With B3LYP, we obtain for ZrGe2Si3O12 [P1] (remark: doubtful: it includes the strain energy of another functional's geometry) an energy relative to the composition-weighted average of GeSiO4 and ZrSiO4 in their P2 forms of 4.464 meV per atom.